Q: What does PBE0-D3(BJ)//ωB97X-D3(BJ) give for the gas-phase dissociative electron attachment e⁻ + Co(CO)2(NO)(N2) → Co(CO)2(NO)⁻ + N2 (remark: not checked against measurements)?
A: The minimum energy thermochemically required for the reaction at 0 K is -1.19 eV.

Q: What does PBE0-D3(BJ)//ωB97X-D3(BJ) give for the gas-phase dissociative electron attachment e⁻ + Sn(nBu)Cl3 → Sn(nBu)Cl2 + Cl⁻ (remark: not checked against measurements)?
A: The minimum energy thermochemically required for the reaction at 0 K is 0.20 eV.

Q: What does ωB97M-V//ωB97X-D3(BJ) give for the gas-phase dissociative ionization e⁻ + GeMe3Cl → GeMe3⁺ + Cl + 2 e⁻ (remark: not checked against measurements)?
A: The minimum energy thermochemically required for the reaction at 0 K is 10.74 eV.

Task: estimate the B2GP-PLYP-D3(BJ)//ωB97X-D3(BJ) result for the gas-phase ion-pair formation e⁻ + Rh(hfac)(C2H4)2 → Rh(C2H4)2⁺ + hfac⁻ + e⁻ (hfac: hexafluoroacetylacetonato) (remark: not checked against measurements; a ground state's spin is unsure).
Answer: minimum energy thermochemically required for the reaction at 0 K 7.07 eV

Q: What does ωB97M-V//ωB97X-D3(BJ) give for the gas-phase dissociative ionization e⁻ + PEt → P⁺ + C2H5 + 2 e⁻ (remark: not checked against measurements)?
A: The minimum energy thermochemically required for the reaction at 0 K is 12.89 eV.

Task: estimate the ωB97M-V//ωB97X-D3(BJ) result for the gas-phase dissociative electron attachment e⁻ + HtBu-amd → (CH3)3CNHC(CH2)NC(CH3)3⁻ + H (parent molecule: N,N'-di-tert-butylacetamidine) (remark: not checked against measurements).
Answer: minimum energy thermochemically required for the reaction at 0 K 2.67 eV

Q: What does CCSD(T)//ωB97X-D3(BJ) give for the electron-induced loss of a singly charged hydrogen cation from gas-phase B(O)H leaving neutral BO and 2 free electrons (remark: not checked against measurements)?
A: The minimum energy thermochemically required for the reaction at 0 K is 18.34 eV.

Q: What does r2SCAN-D4//ωB97X-D3(BJ) give for the Ru(C4H6)⁻ + C6H6 channel of dissociative attachment to Ru(C6H6)(C4H6) in the gas phase (ligand: butadiene) (remark: not checked against measurements)?
A: The minimum energy thermochemically required for the reaction at 0 K is 2.63 eV.

Q: What does CCSD(T)//ωB97X-D3(BJ) give for the gas-phase dissociative ionization e⁻ + InH(NMe3) → In(NMe3) + H⁺ + 2 e⁻ (remark: not checked against measurements)?
A: The minimum energy thermochemically required for the reaction at 0 K is 16.23 eV.

Q: What does B2GP-PLYP-D3(BJ)//ωB97X-D3(BJ) give for the gas-phase ion-pair dissociation e⁻ + RuCl2(CO)4 → RuCl(CO)4⁺ + Cl⁻ + e⁻ (remark: not checked against measurements)?
A: The minimum energy thermochemically required for the reaction at 0 K is 7.22 eV.

Task: estimate the PBE0-D3(BJ)//ωB97X-D3(BJ) result for the gas-phase dissociative ionization e⁻ + ZrF3(NMe2) → ZrF3⁺ + NMe2 + 2 e⁻ (remark: not checked against measurements).
Answer: minimum energy thermochemically required for the reaction at 0 K 11.67 eV

Q: What does PBE0-D3(BJ)//ωB97X-D3(BJ) give for the reaction MnBr(CO)5(g) + e⁻ → Mn(CO)5⁺(g) + Br(g) + 2e⁻ (remark: not checked against measurements)?
A: The minimum energy thermochemically required for the reaction at 0 K is 10.25 eV.

Q: What does B2GP-PLYP-D3(BJ)//ωB97X-D3(BJ) give for dissociative electron ionisation of isolated Pt(CO)2(PF3) (products: Pt(CO)(PF3), CO⁺, 2 e⁻) (remark: not checked against measurements)?
A: The minimum energy thermochemically required for the reaction at 0 K is 15.19 eV.

Q: What does r2SCAN-D4//ωB97X-D3(BJ) give for dissociative electron attachment to gas-phase CF3OH yielding H⁻ and CF3O (parent molecule: trifluoromethanol) (remark: not checked against measurements)?
A: The minimum energy thermochemically required for the reaction at 0 K is 4.13 eV.

Task: estimate the B2GP-PLYP-D3(BJ)//ωB97X-D3(BJ) result for gas-phase formation of a rearranged O2CH⁺ ion via e⁻ + Cu(O2CH)2 → Cu(O2CH) + O2CH⁺ + 2e⁻ (remark: not checked against measurements).
Answer: minimum energy thermochemically required for the reaction at 0 K 10.48 eV

Task: estimate the r2SCAN-D4//ωB97X-D3(BJ) result for the reaction TaCl3Br(g) + e⁻ → TaCl3⁺(g) + Br(g) + 2e⁻ (remark: not checked against measurements).
Answer: minimum energy thermochemically required for the reaction at 0 K 11.28 eV

Q: What does B2GP-PLYP-D3(BJ)//ωB97X-D3(BJ) give for electron-impact ion-pair formation from gas-phase RuCl3(NH2) producing RuCl3⁻ and NH2⁺ (remark: not checked against measurements)?
A: The minimum energy thermochemically required for the reaction at 0 K is 10.10 eV.

Q: What does ωB97M-V//ωB97X-D3(BJ) give for the gas-phase dissociative electron attachment e⁻ + GeH2(NMe3) → GeH(NMe3)⁻ (as loosely held pieces) + H (remark: not checked against measurements)?
A: The minimum energy thermochemically required for the reaction at 0 K is 2.83 eV.

Q: What does B2GP-PLYP-D3(BJ)//ωB97X-D3(BJ) give for dissociative electron attachment to gas-phase HfCl2I yielding Cl⁻ and HfClI (remark: not checked against measurements)?
A: The minimum energy thermochemically required for the reaction at 0 K is 1.71 eV.

Q: What does PBE0-D3(BJ)//ωB97X-D3(BJ) give for dissociative electron attachment to gas-phase CHF2CHF2 yielding H⁻ and CHF2CF2 (parent molecule: 1,1,2,2-tetrafluoroethane) (remark: not checked against measurements)?
A: The minimum energy thermochemically required for the reaction at 0 K is 3.60 eV.

Q: What does ωB97M-V//ωB97X-D3(BJ) give for dissociative electron attachment to gas-phase ZnF(NH2) yielding F⁻ and Zn(NH2) (remark: not checked against measurements)?
A: The minimum energy thermochemically required for the reaction at 0 K is 2.07 eV.

Task: estimate the B2GP-PLYP-D3(BJ)//ωB97X-D3(BJ) result for the gas-phase dissociative ionization e⁻ + i-C3F7CN → i-C3F7⁺ + CN + 2 e⁻ (parent molecule: heptafluoroisobutyronitrile) (remark: this method's mean absolute error is over its lab check's limit).
Answer: minimum energy thermochemically required for the reaction at 0 K 14.84 eV

Q: What does B2GP-PLYP-D3(BJ)//ωB97X-D3(BJ) give for the gas-phase ion-pair formation e⁻ + La(iPr-fmd)2 → La(iPr-fmd)⁺ (rearranged) + iPr-fmd⁻ + e⁻ (iPr-fmd: N,N'-diisopropylformamidinato) (remark: not checked against measurements)?
A: The minimum energy thermochemically required for the reaction at 0 K is 7.38 eV.

Q: What does PBE0-D3(BJ)//ωB97X-D3(BJ) give for the gas-phase dissociative ionization e⁻ + MoCp2Br2 → MoCpBr2⁺ + Cp + 2 e⁻ (remark: not checked against measurements)?
A: The minimum energy thermochemically required for the reaction at 0 K is 9.73 eV.

Task: estimate the B2GP-PLYP-D3(BJ)//ωB97X-D3(BJ) result for the gas-phase dissociative ionization e⁻ + ZnCl(StBu) → ZnCl⁺ + StBu + 2 e⁻ (remark: not checked against measurements).
Answer: minimum energy thermochemically required for the reaction at 0 K 12.30 eV

Q: What does r2SCAN-D4//ωB97X-D3(BJ) give for the reaction SnO(OH)(g) + e⁻ → Sn(OH)⁺(g) + O(g) + 2e⁻ (remark: not checked against measurements)?
A: The minimum energy thermochemically required for the reaction at 0 K is 10.51 eV.

Task: estimate the ωB97M-V//ωB97X-D3(BJ) result for the electron-induced loss of a singly charged sulfur cation from gas-phase RuS3 leaving neutral RuS2 and 2 free electrons (remark: not checked against measurements; a ground state's spin is unsure).
Answer: minimum energy thermochemically required for the reaction at 0 K 14.04 eV

Q: What does PBE0-D3(BJ)//ωB97X-D3(BJ) give for the gas-phase ion-pair formation e⁻ + InH2(OH2) → InH(OH2)⁺ + H⁻ + e⁻ (remark: not checked against measurements)?
A: The minimum energy thermochemically required for the reaction at 0 K is 8.04 eV.

Task: estimate the ωB97M-V//ωB97X-D3(BJ) result for the gas-phase ion-pair dissociation e⁻ + PF4 → PF3⁺ + F⁻ + e⁻ (remark: not checked against measurements).
Answer: minimum energy thermochemically required for the reaction at 0 K 10.37 eV

Task: estimate the CCSD(T)//ωB97X-D3(BJ) result for the gas-phase dissociative electron attachment e⁻ + GeH2 → GeH + H⁻ (remark: not checked against measurements).
Answer: minimum energy thermochemically required for the reaction at 0 K 2.20 eV

Task: estimate the r2SCAN-D4//ωB97X-D3(BJ) result for the gas-phase dissociative ionization e⁻ + GaClBr2 → GaBr2 + Cl⁺ + 2 e⁻ (remark: not checked against measurements).
Answer: minimum energy thermochemically required for the reaction at 0 K 17.03 eV

Task: estimate the PBE0-D3(BJ)//ωB97X-D3(BJ) result for the gas-phase dissociative ionization e⁻ + Co(acac)3 → Co(acac)2⁺ + acac + 2 e⁻ (acac: acetylacetonato) (remark: not checked against measurements).
Answer: minimum energy thermochemically required for the reaction at 0 K 8.97 eV